1. Ta5N6 (P63/mcm), O bound to the Ta vacancy, energetically most favorable Ta site, O adjacent to 2 Ta and 4 N: PBEsol on rescaled r2SCAN geometries (remark: not checked against measurements; the real crystal is probably full of vacancies, unlike this ideal one; includes the vacancy's move to another kind of site; a site further from the vacancy may bind it more) binding energy Eb between the vacancy and the O interstitial (zero-point vibrations omitted, positive if binding is favourable) -0.07 eV, zero-point-corrected vacancy binding energy E_bind of interstitial O (ZPE from r2SCAN, positive when binding is favorable) -0.06 eV